Task: estimate the r2SCAN+rVV10 result for a surface Ir atom (bonded to 9 Ir, and to W of the adsorbate; 0.1 Å above the adsorbate-free surface's top heavy atom) beside reacted WOCl4 (split into Cl3OW (on Ir) and Cl (on Ir)) on clean (111) surface of iridium (0.98 nm⁻² coverage) (remark: other products may be lower).
Answer: shortest Ir–Ir bond length 2.62 angstrom, longest Ir-Ir bond distance 2.86 angstrom and distance from surface Ir to the bonded W atom of the adsorbate 2.40 angstrom